Simulation summary

crystal  case  functional  remark  result
gas-phase reaction RuO4 + SiH(OSiH3)3 → RuH(O)3(OSi(OSiH3)3)  second reactant: a molecular model of a hydride; surface modeled: silica  PW6B95-D3(BJ)//ωB97X-D3(BJ)  not checked against measurements  Δ‡H at 298 K (singlet PES, referenced to separated reactants) 117.8 kJ mol⁻¹
gas-phase reaction Hf(N(CH3)2)3Cp + Si(OH)(NH2)3 → Hf(OSi(NH2)3)(N(CH3)2)3 + CpH  second reactant: a molecular model of a silanol on nitride; surface modeled: silicon nitride  PBE0-D3(BJ)//ωB97X-D3(BJ)  not checked against measurements; another of the model's groups binds in the highest saddle, which may lie too low  Δ‡H at 298 K (singlet PES, referenced to separated reactants) 10.7 kJ mol⁻¹
gas-phase reaction Pb(OEt)4 → PbH(OEt)3 + MeCHO  -  r2SCAN-D4//PBE0-D3(BJ)  not checked against measurements  enthalpy of activation, ΔH‡, at T = 298 K for one step 152.7 kJ mol⁻¹
gas-phase reaction SiMe2(NMe2)2 + H2O → SiMe2(NMe2)(OH) + HNMe2  -  ωB97M-V//PBE0-D3(BJ)  not checked against measurements; the barrier from the reactants' complex may be much higher  one-step barrier height in enthalpy at 298 K with respect to the free reactants 82.5 kJ mol⁻¹; one-step Gibbs free energy barrier at 298 K and 1 bar relative to the separated reactants 131 kJ mol⁻¹; one-step Gibbs free energy barrier at 500 K and 1 bar relative to the separated reactants 164 kJ mol⁻¹; one-step Gibbs free energy barrier at 700 K and 1 bar relative to the separated reactants 196 kJ mol⁻¹
gas-phase reaction In(OiPr) → In(OH) + propene  -  ωB97M(2)//PBE0-D3(BJ)  not checked against measurements  enthalpy of activation, ΔH‡, at T = 298 K for one step 260.4 kJ mol⁻¹
the gas-phase ligand exchange Ti(CH3)Cl3 + Si2H6 → TiHCl3 + CH3SiH2SiH3  -  PBE0-D3(BJ)//ωB97X-D3(BJ)  not checked against measurements  Δ‡H at 298 K (singlet PES, referenced to separated reactants) 98.4 kJ mol⁻¹
gas-phase reaction InH2(NEt2) → InH3 + EtN=CHMe  -  r2SCAN-D4//PBE0-D3(BJ)  not checked against measurements  enthalpy of activation, ΔH‡, at T = 298 K for one step 107.6 kJ mol⁻¹
gas-phase reaction GeH3Br → GeH2 + HBr  -  ωB97M-V  not checked against measurements  enthalpy of activation, ΔH‡, at T = 298 K for one step 215.4 kJ mol⁻¹; Gibbs free energy of activation at 298 K and 1 bar (one step) 211 kJ mol⁻¹; Gibbs free energy of activation at 500 K and 1 bar (one step) 208 kJ mol⁻¹; Gibbs free energy of activation at 700 K and 1 bar (one step) 205 kJ mol⁻¹; Δ‡S (one step, 298 K, 1 bar) 15 J/(mol K)
addition channel of the gas-phase WOCl4 + NH3 reaction leading to W(NH2)(OH)Cl4  -  CCSD(T)//ωB97X-D3(BJ)  not checked against measurements; its basis overbinds saddles with such heavy atoms, so the barrier is probably too low  Δ‡H at 298 K (singlet PES, referenced to separated reactants) 127.1 kJ mol⁻¹
gas-phase reaction Hf(N(CH3)2)4 + cyclo[NHSiH2NHSiH2] → Hf(cyclo[NSiH2NHSiH2])(N(CH3)2)3 + HN(CH3)2  second reactant: a molecular model of a silazane ring of two Si; surface modeled: silicon nitride  r2SCAN-D4//ωB97X-D3(BJ)  not checked against measurements; a structure keeps a stray imaginary mode  Δ‡H at 298 K (singlet PES, referenced to separated reactants) -14.8 kJ mol⁻¹
the gas-phase ligand exchange MoCl5 + SiH2I2 → MoCl4I + SiH2ClI  -  ωB97M-V//ωB97X-D3(BJ)  not checked against measurements  enthalpy barrier at 298 K with respect to the free reactants on the doublet potential energy surface 61.6 kJ mol⁻¹
the gas-phase reaction Al(CH3CH(CH3)O)(N(CH3)2)2 → Al(CH3CH(CH2)O)(N(CH3)2) + HN(CH3)2  -  rev-vdW-DF2//PBE0-D3(BJ)  the same calculation in ωB97M-V missed its lab check on main-group barriers; the saddle lies below the separated products  ΔH‡ at 298 K for one step 142.0 kJ mol⁻¹
the gas-phase ligand exchange PtF6 + AlCl3 → PtClF5 + AlCl2F  -  PBE0-D3(BJ)//ωB97X-D3(BJ)  not checked against measurements; the saddle lies below the separated products; strong spin-orbit coupling is left out  TS enthalpy relative to isolated reactants (triplet surface, T = 298 K) -111.8 kJ mol⁻¹
protonolysis reaction SiH2Cl2(g) + N2H4(g) → SiHCl2NHNH2(g) + H2(g)  -  ωB97M-V//ωB97X-D3(BJ)  this method missed its lab check on activation energies  Δ‡H at 298 K (singlet PES, referenced to separated reactants) 126.4 kJ mol⁻¹
gas-phase reaction Ti(NEt2)4 + H2O → Ti(NEt2)3(OH) + HNEt2  -  r2SCAN-D4//PBE0-D3(BJ)  not checked against measurements; the barrier from the reactants' complex may be much higher  one-step barrier height in enthalpy at 298 K with respect to the free reactants -7.6 kJ mol⁻¹
the gas-phase reaction AlMe2Cl + H2O → AlMe2(OH) + HCl  -  PBE0-D3(BJ)//ωB97M-V  not checked against measurements; the saddle lies below the separated products; the reactants first form a complex; the barrier from the reactants' complex may be much higher  one-step barrier height in enthalpy at 298 K with respect to the free reactants -3.5 kJ mol⁻¹
protonolysis reaction SiH2I2(g) + N2H4(g) → SiH2INHNH2(g) + HI(g)  -  r2SCAN-D4//ωB97X-D3(BJ)  the same calculation in ωB97M-V missed its lab check on activation energies; the saddle lies below the separated products  Δ‡H at 298 K (singlet PES, referenced to separated reactants) -5.5 kJ mol⁻¹
the gas-phase reaction InH2Cl → InH + HCl  -  ωB97M(2)//PBE0-D3(BJ)  not checked against measurements  enthalpy of activation, ΔH‡, at T = 298 K for one step 193.9 kJ mol⁻¹
gas-phase reaction HfCpCl3 + SiH(OSiH3)3 → HfHCpCl2 + SiCl(OSiH3)3  second reactant: a molecular model of a hydride; surface modeled: silica  PW6B95-D3(BJ)//ωB97X-D3(BJ)  not checked against measurements; the saddle lies below the separated products; another of the model's groups binds in the highest saddle, which may lie too low  Δ‡H at 298 K (singlet PES, referenced to separated reactants) 49.9 kJ mol⁻¹
gas-phase ligand exchange Zn(CH3)2 + Zn(C2H5)2 → Zn(C2H5)(CH3) + Zn(C2H5)(CH3)  -  r2SCAN-D4//ωB97X-D3(BJ)  not checked against measurements  Δ‡H at 298 K (singlet PES, referenced to separated reactants) 4.5 kJ mol⁻¹
gas-phase reaction Al(CH3CH(CH3)O)(N(CH3)2)2 → AlH(CH3CH(CH3)O)(N(CH3)2) + CH3NCH2  -  RPBE//PBE0-D3(BJ)  the same calculation in ωB97M-V missed its lab check on main-group barriers  ΔH‡ at 298 K for one step 152.4 kJ mol⁻¹
the gas-phase oxidative addition PtCl2(CO)2 + HI → PtHCl2I(CO)2  -  PBE0-D3(BJ)//ωB97X-D3(BJ)  the same calculation in ωB97M-V missed its lab check on activation energies  Δ‡H at 298 K (singlet PES, referenced to separated reactants) 112.8 kJ mol⁻¹
gas-phase reaction cyclo[C(CH(CH3)2)CH2CH2C(CH3)CHCH] → cyclo[C(C(CH3)2)CH2CHC(CH3)CHCH] + H2  -  r2SCAN+rVV10//PBE0-D3(BJ)  the same calculation in ωB97M-V missed its lab check on main-group barriers  ΔH‡ at 298 K for one step 404.2 kJ mol⁻¹
gas-phase conversion of TaI5 to Ta(SiHCl2)I4 via silylation by SiH2Cl2 with release of HI  -  ωB97M-V//ωB97X-D3(BJ)  not checked against measurements  Δ‡H at 298 K (singlet PES, referenced to separated reactants) 106.4 kJ mol⁻¹
the gas-phase reaction SbH2(OiPr) → SbH2(OH) + propene  -  ωB97M(2)//PBE0-D3(BJ)  not checked against measurements  enthalpy of activation, ΔH‡, at T = 298 K for one step 249.0 kJ mol⁻¹
gas-phase reaction Si3H8 + H2O → SiH(SiH3)2(OH) + H2  -  r2SCAN-D4//PBE0-D3(BJ)  not checked against measurements; the barrier from the reactants' complex may be much higher  one-step barrier height in enthalpy at 298 K with respect to the free reactants 132.7 kJ mol⁻¹
protonolysis reaction MoOF4(g) + N2H4(g) → MoO(NH2NH)F3(g) + HF(g)  -  r2SCAN-D4//ωB97X-D3(BJ)  the same calculation in ωB97M-V missed its lab check on activation energies; the saddle lies below the separated products  Δ‡H at 298 K (singlet PES, referenced to separated reactants) -19.4 kJ mol⁻¹
gas-phase reaction Ti(NEtMe)(OMe)3 → TiH(OMe)3 + MeN=CHMe  -  ωB97M(2)//PBE0-D3(BJ)  not checked against measurements  enthalpy of activation, ΔH‡, at T = 298 K for one step 175.1 kJ mol⁻¹
gas-phase reaction RuO4 + HOSiH2OSiH2OH → RuO3(OSiH2OSiH2OH)(OH)  second reactant: a molecular model of a pair of neighbouring silanols; surface modeled: silica  ωB97M-V//ωB97X-D3(BJ)  not checked against measurements; a proton relay through the neighboring OH wasn't searched, and can be far lower  Δ‡H at 298 K (singlet PES, referenced to separated reactants) 110.4 kJ mol⁻¹
gas-phase reaction InH2Et → InH3 + C2H4  -  ωB97M(2)//PBE0-D3(BJ)  not checked against measurements  enthalpy of activation, ΔH‡, at T = 298 K for one step 146.6 kJ mol⁻¹
addition channel of the gas-phase MoO2Br2 + H2 reaction leading to MoH(O)(OH)Br2  -  ωB97M-V//ωB97X-D3(BJ)  not checked against measurements  Δ‡H at 298 K (singlet PES, referenced to separated reactants) 175.6 kJ mol⁻¹
gas-phase protolysis Cu(hfac)(vtms) + HCl → Cu(vtms)Cl + Hhfac  Hhfac: hexafluoroacetylacetone (enol), hfac: hexafluoroacetylacetonate, vtms: vinyltrimethylsilane, SiC5H12  r2SCAN-D4//ωB97X-D3(BJ)  the same calculation in ωB97M-V missed its lab check on activation energies; the saddle lies below the separated products  Δ‡H at 298 K (singlet PES, referenced to separated reactants) -1.9 kJ mol⁻¹